Computed values

Compound & Symmetry & Functional & Remark & Result \\
\hline
tetragonal CaWO4(001) on monoclinic TaON(100) & - & r2SCAN+rVV10 & - & work of separation per unit area 1.74 J/m2; shortest interfacial contact distance 2.19 Å; interface dipole Δ -1.42 eV \\
hexagonal Zr(0001) contact to cubic BN(110) & - & r2SCAN+rVV10 with HSE06 band edges & this method failed a lab check: a barrier's change between two metals on one substrate & Schottky barrier to the conduction band 3.07 eV; Schottky barrier to the valence band 2.72 eV \\
Cd3F8Na2 & R-3m, No. 166 & r²SCAN & - & K0 41 GPa \\
Fd-3m Si(111) on C2/m Sc2Si2O7(010), fit 3 & - & r2SCAN+rVV10 & - & shortest interfacial contact distance 1.75 Å \\
cubic NbN(100) on tetragonal SrO2(001) & - & r2SCAN+rVV10 & this method failed a lab check: work of separation & work of separation per unit area 3.07 J/m2 \\
P-62m SrP(10-10) on I4/mmm Ba2SnO4(001) & - & r2SCAN+rVV10 & - & work of separation per unit area 0.707 J/m2; shortest interfacial contact distance 2.50 Å; interface dipole Δ 1.39 eV \\
cubic RuAl(110) on cubic Sc2O3(110) & - & r2SCAN+rVV10 & this method failed a lab check: work of separation & work of separation per unit area 1.35 J/m2 \\
InOBr on GaGeTe & - & HSE06 with r2SCAN's spin-orbit shift & - & calculated energy gap of GaGeTe 1.58 eV; calculated energy gap of InOBr 3.65 eV \\
orthorhombic Cu2MgSiSe4(010) on hexagonal CdS(10-10) & - & r2SCAN+rVV10 & - & work of separation per unit area 0.813 J/m2; shortest interfacial contact distance 2.26 Å; interface dipole Δ -0.443 eV \\
P42/mnm IrO2(101) on I4/mmm Sr2ZnN2(110) & - & r2SCAN+rVV10 with HSE06 band edges & this method failed a lab check: a barrier's change between two metals on one substrate & Schottky barrier to the conduction band 0.953 eV; Schottky barrier to the valence band 0.668 eV \\
cubic TiN(100) contact to orthorhombic CsS(010) & - & r2SCAN+rVV10 with HSE06 band edges & this method failed a lab check: a barrier's change between two metals on one substrate & Schottky barrier to the conduction band 0.967 eV; Schottky barrier to the valence band 1.74 eV \\
ZnCdSe (Zn content 18.75%)/HgMgSe (Hg content 50%) heterojunction, coherently strained to (001)-oriented Zn0.125Cd0.875Se & - & HSE06 + spin-orbit coupling & - & Ec(Hg0.5Mg0.5Se) - Ec(Zn0.1875Cd0.8125Se) -0.133 eV; Ev(Zn0.1875Cd0.8125Se) - Ev(Hg0.5Mg0.5Se) 0.0479 eV; calculated energy gap of Zn0.1875Cd0.8125Se 1.48 eV; calculated energy gap of Hg0.5Mg0.5Se 1.39 eV \\
tetragonal Ga2AsP(001) [zincblende (100)]/tetragonal Cu2ZnSnS4(001) interface, lattice match 2 & - & r2SCAN+rVV10 with HSE06 band edges & - & Ev(Ga2AsP) - Ev(Cu2ZnSnS4) 0.301 eV; Ec(Ga2AsP) - Ec(Cu2ZnSnS4) 0.731 eV \\
orthorhombic BaCu4S3(010)/trigonal BaSb2O6(10-11) interface & - & r2SCAN+rVV10 with HSE06 band edges & - & Ev(BaCu4S3) - Ev(BaSb2O6) 3.26 eV; Ec(BaCu4S3) - Ec(BaSb2O6) -0.734 eV \\
tetragonal In(110) on orthorhombic NdBO3(101), lattice match 2 & - & r2SCAN+rVV10 & - & shortest interfacial contact distance 2.27 Å; interface dipole Δ 1.14 eV \\
amorphous Si0.7Ba0.3O1.7 on GaN & - & dielectric-dependent PBE0 & a learned potential made the glass & calculated gate dielectric bandgap 7.67 eV \\
Sc3TiN4 & Cmmm & r²SCAN & - & K0 234 GPa \\
cubic Ni(110) on trigonal GeO2(10-11) & - & r2SCAN+rVV10 & - & shortest interfacial contact distance 1.92 Å; interface dipole Δ -0.776 eV \\
GaAs/GaAs0.125P0.875 on GaAs(001) & - & HSE06 + spin-orbit coupling & - & Ec(GaAs0.125P0.875) - Ec(GaAs) 0.0836 eV; Ev(GaAs) - Ev(GaAs0.125P0.875) 0.227 eV; calculated energy gap of GaAs 1.30 eV; calculated energy gap of GaAs0.125P0.875 1.61 eV \\
cubic Nb3Ge(110) on cubic TmTl(110) & - & r2SCAN+rVV10 & - & work of separation per unit area 2.91 J/m2; shortest interfacial contact distance 2.87 Å; work function difference (Nb3Ge minus TmTl) -0.186 eV \\
Fm-3m GeTe(100) on P63/mmc SrAgP(10-10) & - & r2SCAN+rVV10 with HSE06 band edges & - & Ev(GeTe) - Ev(SrAgP) -0.302 eV; Ec(GeTe) - Ec(SrAgP) -0.963 eV \\
orthorhombic LaAsTe(001)/cubic Ge(100) interface & - & r2SCAN+rVV10 with HSE06 band edges & - & Ev(LaAsTe) - Ev(Ge) -0.496 eV; Ec(LaAsTe) - Ec(Ge) -0.712 eV \\
tetragonal NbP(001) contact to tetragonal ZnSb2O6(100) & - & r2SCAN+rVV10 with HSE06 band edges & this method failed a lab check: a barrier's change between two metals on one substrate & Schottky barrier to the conduction band -0.471 eV; Schottky barrier to the valence band 3.28 eV \\
orthorhombic SrZrO3(001)/tetragonal InGaP2(100) [zincblende (110)] interface & - & r2SCAN+rVV10 with HSE06 band edges & - & Ev(SrZrO3) - Ev(InGaP2) -2.88 eV; Ec(SrZrO3) - Ec(InGaP2) 0.638 eV \\
Pa-3 FeS2(100) on F-43m BeSe(110) & - & r2SCAN+rVV10 with HSE06 band edges & - & Ev(FeS2) - Ev(BeSe) -0.403 eV; Ec(FeS2) - Ec(BeSe) -1.50 eV \\
WSSe/HfSe2 bilayer & - & r2SCAN+rVV10 with HSE06 band edges & - & Ec(WSSe) - Ec(HfSe2) 1.40 eV \\
Rh/Ga2AsSb(001) & - & r2SCAN with HSE06 band edges & this method failed a lab check: a barrier's change between two contacts on one III–V crystal; this method failed a lab check: a barrier's change between two nitrides or other such compounds on Si or Ge & Schottky barrier to the conduction band 0.215 eV; Schottky barrier to the valence band 0.197 eV \\
trigonal Ho2O2Se(0001) on rhombohedral Bi2Te3(0001) & - & r2SCAN+rVV10 & - & work of separation per unit area 0.323 J/m2; shortest interfacial contact distance 3.22 Å; interface dipole Δ 0.0885 eV \\
bilayer MoCu2Se4 & - & r2SCAN+rVV10 & this method failed a lab check: work of separation & separation energy per unit area 0.320 J/m2 \\
cubic Au(100) on tetragonal Cu2WS4(001) & - & r2SCAN+rVV10 & - & shortest interfacial contact distance 2.49 Å; interface dipole Δ 0.349 eV \\
cubic ErSb(100) contact to tetragonal RuIn3(001) & - & r2SCAN+rVV10 with HSE06 band edges & this method failed a lab check: a barrier's change between two metals on one substrate; 4f levels left out & Schottky barrier to the conduction band 0.416 eV; Schottky barrier to the valence band 0.143 eV \\
C2GaV3 & P63/mmc, No. 194 & r²SCAN & - & strain ε of the best symmetry-retaining coincidence lattice with AlN(0001) 6.4 %; MCIA on AlN(0001) (mismatch ≤ 2%) 159 Å²; epitaxial strain on AlN(0001) (best simple symmetry-preserving lattice match) 6.4 %; ε_misfit on AlN(0001) (best simple lattice match) 6.4 % \\